DFT results

r2SCAN predicts that an oxygen vacancy close to the interface between amorphous SiO2 and (-201) β-Ga2O3 (1.0 Å into the β-Ga2O3 from interface 1) (remark: one site in one model; shallow levels aren't counted) has a thermodynamically stable charge state with Fermi level at the valence band edge of β-Ga2O3 of 2 e and a stable defect charge with Fermi energy at the conduction band bottom of β-Ga2O3 of 0.00 e.